Task: estimate the LAK on r²SCAN geometries result for a Ga atom (neighbours O at 1.77, 1.78 and 1.79 Å; nearest metal Zn at 3.07 Å; 2.04 Å from the defect) at an O vacancy (charge +2; the missing O was bonded to 1 Ga and 2 Zn; nearest metals Zn at 2.0 Å, Ga at 2.0 Å, Zn at 2.5 Å, Zn at 3.2 Å and Ga at 3.2 Å) in amorphous Ga-Zn oxide (Ga:Zn = 1:5) (remark: such values missed their lab check; a learned potential made the glass).
Answer: ⁷¹Ga quadrupolar coupling constant C_Q 62.4 MHz and η (EFG) 0.05

Q: What does DFT (LDA) give for rutile TiO2 with 1 Ge for Ti in 8 formula units ((110) film clamped to the lattice of SnO2, space group P1, the ideal rutile cell's axes a ≤ b) (remark: the same calculation in PBEsol on the r2SCAN+rVV10 structure missed its lab check; for one orientation of the dopants)?
A: The high-frequency dielectric constant along a is 6.52, the ion-clamped dielectric constant along b is 6.54 and the optical dielectric constant along the c axis is 7.12.

Q: What does HSE06 on r²SCAN geometries give for an In atom (bonded to 5 O; 3.07 Å from the defect) at interstitial H (charge -1; as a hydroxyl; nearest metals Zn at 2.4 Å, In at 2.4 Å, In at 2.8 Å, Zn at 3.0 Å and In at 3.0 Å) in amorphous In-Zn oxide (In:Zn = 1:2) (remark: such values missed their lab check, which had only other elements; a learned potential made the glass; it may ionize in a larger cell; metals trap two of the electrons, and in HSE06 such forms are almost never as stable as charge +1)?
A: The C_Q(¹¹⁵In) is -83 MHz.

Task: estimate the ωB97M(2)//PBE0-D3(BJ) result for the gas-phase reaction TiCl3(NSi2H6) → TiCl3 + NSi2H6 (NSi2H6: disilylamido) (remark: not checked against measurements).
Answer: BDE_298 379.7 kJ/mol

Task: estimate the optB88-vdW//rev-vdW-DF2 result for the reaction cyclo[CH(CH(CH3)2)CH2CH2CH(CH3)CH2CH2]* → cyclo[C(CH(CH3)2)CH2CH2CH(CH3)CH2CH2]* + H* on Ru(10-15) (remark: the same calculation in rev-vdW-DF2 missed its lab check).
Answer: activation energy from the adsorbed reactant 0.86 eV and energy of the activated complex relative to the reactant in the gas phase -0.55 eV

Task: estimate the DFT (r2SCAN) result for antipolar o-ZrO₂ (Pbca) with 6.25% Al cation substitution compensated by 1.56% vacancies on the O sublattice (lattice-matched to the polar phase's (001) plane under -2% biaxial strain, own minimum-energy orientation, cation disorder from a single Zr₃₀Al₂O₆₃ SQS) (remark: not checked against measurements).
Answer: relative energy with respect to the ferroelectric Pca2_1 film -10.5 meV per formula unit

Q: What does ωB97X-D3(BJ) give for gaseous CNMe⁻ (doublet, in loosely held pieces, anion of: methyl isocyanide) (remark: the ion is at best metastable)?
A: The minimum C-N distance is 1.170 Å and the minimum C-H distance is 1.084 Å.

Q: What does DFT (r2SCAN) give for a Ga atom (bonded to 4 O; 3.11 Å from the defect) at an O vacancy holding one H (charge +1; as H on metal; the missing O was bonded to 2 Ga and 1 Zn; nearest metals Zn at 1.9 Å, Ga at 2.1 Å, Ga at 2.2 Å, Ga at 3.2 Å and Zn at 3.2 Å) in Ga-Zn-O in the amorphous phase (Ga:Zn at. ratio 1:1) (remark: not checked against measurements; a learned potential made the glass; without the cell's charged background, about 0.2 eV higher per unit of positive charge; with the core hole its sign may differ)?
A: The initial-state Ga 1s core-level binding energy shift relative to the Ga average in the defect-free film is 0.11 eV and the initial-state Ga 1s core-level binding energy shift relative to the same atom in the defect-free structure is -0.08 eV.